{"formula": "In3SnGeBiAs2", "sg": "R3m", "xc": "r²SCAN", "magnetization M [μB per atom]": 0.00}